DFT results

## Fr3FeF6 (space group Fm-3m), (110) surface, 13.5 Å film
sX-LDA results
computed bandgap energy: 6.78 eV

## KFeAgF₆ (space group C2, monoclinic), (100) slab, d_slab = 8.8 Å
PBEsol results
remark: doubtful: the cells may be in different spin or electronic states, so their differences needn't come from the stated change
ionisation energy: 6.97 eV

## Rb₂PbTe₂ (space group Ibam, orthorhombic), Sn_Pb center, on 1 of 6 sublattice sites
r2SCAN+rVV10 results
computed widest gap in the density of states around EF: 1.546 eV
computed electronic gap between occupied and empty levels: 1.546 eV

## SrZn (space group Pnma, orthorhombic), (001) slab, d_slab = 9.3 Å
r2SCAN-L results
density of states within about 0.2 eV of the Fermi energy: 0.895 states/eV per atom

## ScRu₂Ga₂ (space group P4/mbm, tetragonal), (100) slab, d_slab = 14.1 Å
r2SCAN results
mean nearest-neighbour distance: 2.565 angstrom
slab thickness d between the centres of the outermost atoms: 12.89 angstrom
shortest interatomic distance: 2.479 angstrom

## TaNbCu₂Al₂ (space group Amm2, orthorhombic), neutral V_Nb center, 36-atom cell, μi = μi(pure element)
MACE-MPA-0 (machine-learned potential) results
energy of formation: 2.86 eV

## Cd₂SnSe₂S₂ (space group P1, triclinic)
PET-OMAD-S (machine-learned potential) results
compression modulus: 29 GPa

## Fe₂Co₂Pd (space group I4/mmm, tetragonal), (101) slab, d_slab = 10.9 Å
PBEsol results
density of states within about 0.2 eV of the Fermi energy: 0.857 states/eV per atom
near-EF spin polarization: -50.65 %
highest spin magnetic moment among all atomic sites: 2.991 Bohr magnetons